First-principles data

amorphous Al2O3 with 7.2×10¹⁴ OH/cm², reaction [C4H10O3P]* + Mo(cht)(CO)3 → [C4H10O3P]Mo(cht)(CO)2* + CO (Mo(cht)(CO)3 = tricarbonyl(cycloheptatriene)molybdenum) at a full inhibitor layer of butylphosphonic acid (bound by BuPO3H2 + OH* → PC4H10O3* + H2O; 5.4 per nm²), 1.11 nm² periodic slab, gas held at 10 Pa by transition-state theory on r2SCAN+rVV10 (remark: not checked against measurements; a higher saddle may lie on the way; from a constrained structure, not a true saddle; one patch of a glass that a learned potential made; the reference layer relaxed to a lower form; the slab has a lower form; with estimated vibrations) -> Arrhenius activation energy at 250 °C, relative to the adsorbed state 2.88 eV, log10 of the prefactor of the reaction from the adsorbed state in s⁻¹ at 250 °C 11.8, log10 of the surface reaction rate constant relative to the adsorbed state, k in s⁻¹, T = 250 °C -15.9, common logarithm of the rate coefficient for the reverse process (per second) at 250 °C 9.4, log10 of the reaction probability per impingement at T = 250 °C -27.5
slab of Ge(111) whose top-layer atoms are each capped with one H, etch step (*Ge)3GeF + HCl(g) → (*Ge)2GeClF + *GeH (HCl breaking the Ge-Ge back bond), simulation cell of 1.25 nm² by transition-state theory on HSE06-D3(BJ)//r2SCAN+rVV10 with a ωB97M-V cluster correction (remark: r2SCAN+rVV10 missed its lab check on barriers) -> log10 of the reaction rate per free site in s⁻¹ from the gas phase at 1 Torr and 25 °C -28.0, log10 of the reaction rate per free site in s⁻¹ from the gas phase at 1 Torr and 250 °C -14.7, log10 of the reaction rate per free site in s⁻¹ from the gas phase at 1 Torr and 600 °C -7.5, log10 of the rate constant in s⁻¹ for passage from the adsorbed state through the TS at 25 °C -23.2, log10 of the rate constant in s⁻¹ for passage from the adsorbed state through the TS at 250 °C -8.0, log10 of the rate constant in s⁻¹ for passage from the adsorbed state through the TS at 600 °C 0.1
clean Si0.75Ge0.25(001)-2×1, band of the symmetric Ge-H stretch of GeH3 bonded to Si (one mode per cell) at the reacting site after the step GeH4(g) → GeH3* + H* (at the two atoms of one dimer (bare Si and bare Si)), 2.4 nm² cell by rev-vdW-DF2 (remark: the product may have lower forms) -> average length of the bonds undergoing the stretching vibration 1.546 Å
monoclinic hafnium oxide (space group P21/c), Be_Hf defect, spin-polarized, total moment 0 μB at charge state 0 and 1 μB at charge state -1, not the lowest-energy structure but a metastable one at charge state 0 by HSE06 hybrid DFT (remark: it has rearranged away from the named sites; the same atoms are lower as another defect; one charge is never the lowest (negative U)) -> offset ΔQ of the potential energy curve minima for charge states 0 and -1 4.94 amu^½ Å, max. atomic displacement, 0/-1 0.52 Å